Computed values

PBEsol on HSE06 geometries predicts that a defect pair of Sn incorporated on the Si sublattice and the O vacancy (Sn<sub>Si</sub>–V<sub>O</sub>) in quartz (silicon(IV) oxide) (space group P3<sub>2</sub>21, #154) (charge +1, spin 1/2, about C1 symmetry, nucleus: Sn with 3 O at 1.93 to 1.95 Å, part of the defect and with the most spin) (remark: this charge is never the stable one) has a site spin magnetisation (Voronoi-cell integration) of 0.572 electrons.
r2SCAN on HSE06 geometries gives Sn on Si's site next to interstitial C in diamond cubic Si (space group Fd-3m) (charge -1, spin 1/2, about Cs symmetry, nucleus: Sn with 4 Si at 2.55 to 2.63 Å, part of the defect, 3.24 Å from the atom with the most spin) (remark: probably depends on the cell's size) a site spin magnetisation (Voronoi-cell integration) of 0.023 electrons.
r2SCAN on HSE06 geometries predicts that a defect pair of F incorporated on the C sublattice and interstitial F (F<sub>C</sub>–F<sub>i</sub>) in 4H-carborundum (4H polytype, charge +1, spin 1/2, on the quasi-cubic site of C, about C1 symmetry, nucleus: Si with 1 F at 1.76 Å and 3 C at 1.83 to 1.85 Å, 3.64 Å from the atom with the most spin) (remark: probably depends on the cell's size) has a site spin magnetisation (Voronoi-cell integration) of 0.086 electrons.
PBEsol on HSE06 geometries predicts that the Hf vacancy (V<sub>Hf</sub>) in ferroelectric orthorhombic hafnium(IV) oxide (charge -1, spin 1/2, about C1 symmetry, nucleus: Hf with 7 O at 2.02 to 2.40 Å, 2.4 Å from the atom with the most spin) (remark: the state is in doubt; the electron may be partly the host's own) has a site spin magnetisation (Voronoi-cell integration) of 0.001 electrons.
r2SCAN on HSE06 geometries gives Ge incorporated on the N sublattice (Ge<sub>N</sub>) in beta-trisilicon tetranitride (charge 0, spin 1/2, on the N site with 3 Si at a mean 1.73 Å, about C3h symmetry, nucleus: Si with 4 N at 1.71 to 1.74 Å, 4.4 Å from the atom with the most spin, mean of 6 alike) (remark: this charge is never the stable one) a site spin magnetisation (Voronoi-cell integration) of 0.002 electrons.